DFT results

Co1 Ni1 (space group R3̄m) by GGA-PBEsol → density of states within about 0.2 eV of the Fermi level 1.086 states/eV per atom, mean Fermi velocity 3.447 10⁵ m/s, spin polarisation near the Fermi level -70.92 %, largest spin moment on one atom 1.618 μB, energy relative to the P2/m structure 4.31 meV/atom; vs measured: Co1 Ni1 (Fm-3m): ordered moment 1.8 μB (for Co, neutron diffraction)
rock salt titanium carbide (space group Fm3̄m) by LDA → density of states within about 0.2 eV of the Fermi level 0.155 states/eV per atom, mean Fermi velocity 5.523 10⁵ m/s
Cr1 Se1 Te1 (space group P3m1) by optB88-vdW → density of states within about 0.2 eV of the Fermi level 0.531 states/eV per atom, mean Fermi velocity 4.347 10⁵ m/s, spin polarisation near the Fermi level 48.72 %, largest spin moment on one atom 2.896 μB
Ga4 Na1 (space group I4/mmm), under biaxial strain of -3.6% in the (001) plane, other dimensions fixed by r²SCAN → density of states within about 0.2 eV of the Fermi level 0.162 states/eV per atom, energy relative to the unstrained cell 22.72 meV/atom, mean in-plane stress, positive in tension -5.330 GPa
Fe7 Pd1 (space group Cmmm) by optB88-vdW → density of states within about 0.2 eV of the Fermi level 0.912 states/eV per atom, spin polarisation near the Fermi level 4.90 %, largest spin moment on one atom 2.666 μB
Sr2N (space group R-3m), on the lattice of Ba2N by r²SCAN+D3(BJ) → density of states within about 0.2 eV of the Fermi level 0.279 states/eV per atom, mean Fermi velocity 5.475 10⁵ m/s
epsilon-TiH2 (space group I4/mmm), +1% biaxial strain in the (110) plane, other dimensions held by WC → density of states within about 0.2 eV of the Fermi level 0.404 states/eV per atom, mean Fermi velocity 2.303 10⁵ m/s
Re1 S4 Zr1 (space group P6̄m2) by PBE+D3(BJ) → density of states within about 0.2 eV of the Fermi level 0.588 states/eV per atom
Co1 Ge4 Mn3 (space group R3), at 4 GPa by GGA-PBE → density of states within about 0.2 eV of the Fermi level 0.598 states/eV per atom, spin polarisation near the Fermi level -53.55 %, largest spin moment on one atom 2.064 μB
silicon carbide (space group Pmma) by r²SCAN+D3(BJ) → density of states within about 0.2 eV of the Fermi level 0.202 states/eV per atom, mean Fermi velocity 8.182 10⁵ m/s
Ti2 W3 (space group Fmmm), under biaxial strain of -2.25% in the (010) plane, other dimensions fixed by SCAN → density of states within about 0.2 eV of the Fermi level 1.000 states/eV per atom
Bi1 Ga4 Sb3 (space group P4̄3m) by LDA → density of states within about 0.2 eV of the Fermi level 0.024 states/eV per atom